Li2BaMg2Te4 (space group C2/m) by HSEsol → formation energy -1.2 eV/atom
Ba3TeF4 (space group P4/mmm) by r2SCAN+rVV10 → formation energy -3.7 eV/atom
Co2PtBe2 (space group I4/mmm) by DFT-r2SCAN → formation energy -0.4 eV/atom
K4CrSe2Cl3 (space group P6_3/mmc) by r2SCAN+rVV10 → formation energy -1.8 eV/atom